Formula, Space group, System, Functional, Remark, Result
TiTaNbAl9, Fmm2, "Cd substituting for Al (next to 8 Al, 1 Nb, 1 Ta and 2 Ti), 1 in 27", revPBE, -, density of states within about 0.4 eV of the Fermi level 0.305 states/eV per atom
trigonal Ga1 In1 P1 Sb1, #156, "Cd-for-In substitution (CdIn), substitution level 1/9", DFT (PBEsol), -, substitution energy -0.01 eV
BiSbSe2Te, -, "neutral Bi-on-Te antisite (next to 4 Bi and 2 Sb) in a sheet, 20-atom cell", DFT-LDA, -, height between the outermost atoms 7.210 Å; mean outward shift of the defect site's first shell of neighbours -0.006 Å; largest shift of a host atom 0.119 Å
Y2AlN3, Immm, -, DFT (PBE), -, shear modulus (Hill average) 88.69 GPa; Young's modulus (Hill average) 226.1 GPa
SnSi2Ge3, P3m1, "(11-20) surface, 8.1 Å film, hydrogen-capped", r2SCAN meta-GGA, -, ionization potential 4.67 eV
ScIn3Al2N6, Cm, "neutral In-on-Al antisite (site 2 of 2), 36-atom cell", DFT (PBEsol), -, mean outward shift of the defect site's first shell of neighbours 0.206 Å; largest shift of a host atom 0.230 Å
rhombohedral cesium calcium hydride, #166, "neutral Ca vacancy defect (VCa), -1% biaxial strain in the (111) plane of the ordered structure, 45-atom supercell, referenced to the pure elements", PW91, doubtful: it includes the strain energy of another functional's geometry, formation energy 7.12 eV
PtAl, -, "(001) film, about 10 Å thick, with Co for the outermost Al", DFT (PBE), -, density of states within about 0.2 eV of the Fermi level 0.614 states/eV per atom; spin polarisation near the Fermi level -40.41 %; largest spin moment on one atom 1.968 μB
θ-Al2O3, C2/m, "(100) surface, 11.5 Å film", HSE06@PBE, -, ionization potential 8.29 eV
triclinic Ge1 N8 Si2 Sn1 Zn4, #1, -, PW91, -, volume 11.7 Å³ per atom
hexagonal Cl1 H1 Pb1(112̄0) surface, #194, thickness t = 7.8 Å, r2SCAN meta-GGA, doubtful: it includes the strain energy of another functional's geometry, surface energy 0.10 J/m²
cubic rubidium cadmium bromide, #221, -, AM05, doubtful, hole mass (harmonic mean over directions) 1.202 m_e
Ga2TeSe, P3m1, "sheet, 3 layers", HSE06@PBE, doubtful, ionization potential 5.49 eV
tetragonal Ca1 Na4 O24 Sr1 V8, #89, -, DFT-LDA, doubtful: it includes the strain energy of another functional's geometry, formation energy -2.71 eV per atom
Al2GeSiO7, Cm, -, DFT (PBE), -, calculated smallest direct gap 3.584 eV
orthorhombic Ge1 Pd1 Pt1 Si1(0 1 0) surface, #26, thickness t = 6.1 Å, DFT (PBEsol), -, surface energy 1.76 J/m²